Calculated properties

According to r2SCAN meta-GGA, La6CoNiSn2 [I4/mmm, tetragonal] has a per-atom electron population of the occupied Ni(3d) states of 8.7, an occupied Ni 3d band center relative to the Fermi level of -3.13 eV, a per-atom electron population of the occupied Sn(5s) states of 1.5, an occupied Sn 5s band center relative to the Fermi level of -6.82 eV, a per-atom electron population of the occupied Sn(5p) states of 3.1 and an occupied Sn 5p band center relative to the Fermi level of -1.53 eV.